Simulation summary

monoclinic In2Te4S (#12)
functional: rev-vdW-DF2
mean atomic volume: 32 Å3/atom

monoclinic ordered Cs0.5Rb0.5SnBi (#8)
functional: DFT (r2SCAN)
mean atomic volume: 43 Å3/atom

orthorhombic Sr12Ag2MgIn (#65)
functional: DFT (r2SCAN)
mean atomic volume: 44 Å3/atom

hexagonal Nb4AlC2As (#187)
functional: DFT-PBEsol
mean atomic volume: 14 Å3/atom

tetragonal Ta5WRu4 (#123)
functional: PET-OMAD-S (machine-learned potential)
mean atomic volume: 16 Å3/atom

Mg6S5Se (C2/m)
functional: DFT-PBEsol
mean atomic volume: 18 Å3/atom

rhombohedral Ca2Pt3Cu (#166)
functional: optB88-vdW
mean atomic volume: 19 Å3/atom

Nb2Au12ZnNi (I4/mmm)
functional: DFT (r2SCAN)
mean atomic volume: 17 Å3/atom